- CdMgS3Zn in #44: hybrid DFT (HSE06) calculated band gap 3.06 eV
- Li2TlBiCl6 in R-3, neutral Tl interstitial, 30-atom cell: DD-RSH-CAM (remark: doubtful) calculated widest gap near the Fermi level 2.911 eV
- Ga2RuSc6 (10-10) in #189, 6.6 Å thick film: DFT (LDA) density of states within about 0.2 eV of the Fermi level 1.522 states/eV per atom
- Bi4Sb2SeTe8, ultrathin sheet: DFT (r2SCAN) electron affinity 4.41 eV
- Sc4Rh5In in P4/mmm, neutral Rh vacancy (next to 6 Rh and 8 Sc), 40-atom cell, from the pure elements: DFT (r2SCAN) defect formation energy 2.71 eV
- Mo2S7TeV2 in #156: HSE06+D3(BJ) density of states within about 0.4 eV of the Fermi level 0.086 states/eV per atom, spin polarisation near the Fermi level 32.52 %, largest spin moment on one atom 1.162 μB
- HgC4N2H4Br2 in #12, neutral missing Br atom, 26-atom supercell, referenced to the pure elements: SevenNet-0+D3(BJ) (machine-learned potential) (remark: doubtful: it relaxed to a cell whose proportions differ from the given one's by over 8%) defect formation energy 1.11 eV
- AlAs6GaIn4 in #6, neutral native Al interstitial, 24-atom supercell, referenced to the pure elements: r2SCAN+D4 (remark: doubtful: it includes the strain energy of another functional's geometry) defect formation energy 2.22 eV
- CuOY3 (100) in #63, 5.3 Å thick film: DFT (r2SCAN) surface energy 1.27 J/m²
- LaYAgCu, (110) film, about 8 Å thick, with Zn for the outermost Ag: hybrid DFT (HSE06) work function 3.14 eV
- AlAu3Ga4Y2 in #21, Zr dopant on an Y site, 1 in every 6 substituted: MS1 density of states within about 0.4 eV of the Fermi level 0.344 states/eV per atom
- CdCu2GeSeTe3 (010) in #8, 12.8 Å thick film: hybrid DFT (HSE06) surface energy 0.42 J/m²
- As2CuY2 in #194: DFT-PBEsol elastic constant C44 72.73 GPa, Poisson's ratio (Hill average) 0.242, longitudinal speed of sound in a polycrystal 5.258 km/s, transverse speed of sound in a polycrystal 3.065 km/s, elastic Debye temperature 371.1 K
- TaV2N in C2/m, (001) surface, 5.6 Å film: PBEsol+SOC density of states within about 0.2 eV of the Fermi level 0.981 states/eV per atom, largest spin moment on one atom 1.113 μB, largest orbital moment on one atom, in size 0.064 μB
- LaVO3 in R-3c, neutral V-on-La antisite, 30-atom cell: DFT-PBEsol (remark: not the ground state) density of states within about 0.4 eV of the Fermi level 0.502 states/eV per atom, spin polarisation near the Fermi level 83.75 %, net spin moment of the cell 14 μB, largest spin moment on one atom 2.011 μB
- Cd3Se3TeZn in #6, neutral Zn-on-Cd antisite defect (site 1 of 3), 32-atom supercell, referenced to the pure elements: PET-OMAD-S (machine-learned potential) defect formation energy -0.10 eV
- strontium trisulfide (100) in #41, 16.9 Å thick film: HISS ionization potential 5.38 eV
- Br6CrLiRb2 in #164, Ba dopant on a Rb site, 1 in every 6 substituted: r2SCANh calculated widest gap near the Fermi level 2.273 eV, calculated gap between filled and empty levels 0.337 eV, net spin moment of the cell 10 μB, largest spin moment on one atom 3.276 μB
- MgPd2Zr, slab cut parallel to the (110) plane, ~9 Å thick, outermost Mg replaced by Ga: DFT-PBEsol (remark: doubtful) density of states within about 0.2 eV of the Fermi level 0.628 states/eV per atom
- delafossite silver aluminate in #166, B dopant on an Al site, 1 in every 7 substituted: DFT (r2SCAN) (remark: doubtful: a label or description may not fit the structure that was computed) mean distance from the doped site to its 6 nearest neighbours 1.866 Å
- Al6C3N2 in #166, Cd dopant on an Al site (next to 1 C and 3 N), 1 in every 18 substituted: rMS-RPBEl calculated widest gap near the Fermi level 0.652 eV, calculated gap between filled and empty levels 0.000 eV
- Ag6SnZn6 in #12, neutral missing Zn atom (site 2 of 3), 26-atom supercell, referenced to the pure elements: hybrid DFT (HSE06) (remark: doubtful: it includes the strain energy of another functional's geometry) defect formation energy 0.59 eV
- AgPt2Zn2, slab cut parallel to the (100) plane, thickness: approx. 7 Å, indexing: ordered cell: DFT (LDA) density of states within about 0.2 eV of the Fermi level 0.304 states/eV per atom
- Ag2SnZn2 (100) in #127, 11.8 Å thick film: DFT (r2SCAN) (remark: doubtful) density of states within about 0.2 eV of the Fermi level 0.284 states/eV per atom